4H-SiC, lithium-for-silicon substitution, 4H structure, k site of the Si sublattice, defect charge -3, 1e20 defects per cm³, phonon-carrier scattering excluded; PBEsol (partly with r2SCAN force constants) + T-matrix and Boltzmann transport (remark: the same calculation in r2SCAN missed its lab check on dopants that give free carriers; the defect's scattering is probably a little low); phonon thermal conductivity normal to the c-axis at 300 K 278 W/m·K; κph(300 K) along c 240 W/m·K